Calculated properties

At the r²SCAN level, PdTe2 [Pa-3] (at 4 GPa) shows a power reflection coefficient at 589 nm of 59.54 %, a n at 589 nm of 2.460, an extinction coefficient at 589 nm of 3.514 and an extinction coefficient at 193 nm of 1.561.
According to MACE-MPA-0 (machine-learned potential), Fe3Co4Ni5 [P4/mmm] (remark: without LO-TO splitting) has a highest optical phonon frequency at Γ of 258 cm⁻¹.
At the MACE-MPA-0 (machine-learned potential) level, Ta4Fe2NiPtSn4 [I-4, no. 82] shows a B0 of 195 GPa.
According to HSE06+D3(BJ), ZrPt2SSe5 [P3m1, no. 156] has an average DOS within approximately ±0.2 eV of the Fermi level of 0.080 states/eV per atom.
At the HSE06@PBE level, Ga4CO4 [Cmc21, no. 36] shows a calculated Eg^dir of 4.198 eV.
According to r²SCAN+D3(BJ), TeSe2 [P41212, no. 92] has a calculated Eg of 0.67 eV.
At the r²SCAN level, Ba2La2Cu2Se3S3 [Pm, no. 6] (+4.5% equibiaxial strain in (001), other strain components zero) (remark: doubtful) shows an orientationally averaged effective hole mass (harmonic average) of 2.425 m_e.
At the r²SCAN level, Sn3C4 [C2/m, no. 12] shows an avg. 1NN shell distance (Sn site) of 2.209 Å.
At the MEAM (force field) level, MnCoNi6 [Pmm2, no. 25] (uniaxially strained by +1.5% along [001]) shows a V/N of 11.2 Å3/atom.
At the r²SCAN level, HfZr3Mo2Si4 [Imma] shows a formation energy of -0.84 eV/atom.
At the GGA-PBEsol level, InAsO4 [C2221, no. 20] (remark: doubtful: it relaxed to a cell whose proportions differ from the given one's by over 8%) shows an effective mass of electrons of 0.38 m_e.
According to AK13, MgSiO3 post-perovskite [Cmcm] (-1.2% uniaxial strain along [100]) (remark: doubtful) has an orientationally averaged effective hole mass (harmonic average) of 1.398 m_e.